Simulation summary

| Formula | Space group | Case | Method | Seebeck coefficient at 600 K and a carrier concentration of 1e+18 cm⁻³ [uV/K] | Seebeck coefficient at 600 K and a carrier concentration of 1e+19 cm⁻³ [uV/K] | Seebeck coefficient at 600 K and a carrier concentration of 1e+20 cm⁻³ [uV/K] | Seebeck coefficient at 600 K and a carrier concentration of 1e+21 cm⁻³ [uV/K] |
|---|---|---|---|---|---|---|---|
| Be₂GeSiN₄ | I-4 | valence-band holes | r²SCAN + SOC | 744 | 546 | 351 | 173 |